Computed values

- BiO<sub>4</sub>Se<sub>2</sub>Y<sub>3</sub> (space group Amm2), (010) biaxial strain, ε<sub>∥</sub> = +1%, ε<sub>⊥</sub> = 0: DFT-r2SCAN effective mass of electrons 0.95 m0
- beta-trisilicon tetranitride (space group P6<sub>3</sub>/m): DFT-PBEsol effective mass of electrons 0.49 m0 [experiment: Si3N4 (amorphous): electron mass 0.5 m_e (film, approximate value)]
- O<sub>8</sub>P<sub>2</sub>Zn<sub>3</sub> (space group C2/c): DFT-PBE effective mass of electrons 0.45 m0
- In2PI (space group P-6m2), at 2 GPa: rev-vdW-DF2 (remark: doubtful: the gap is so narrow that the bands may be inverted) effective mass of electrons 1.46 m0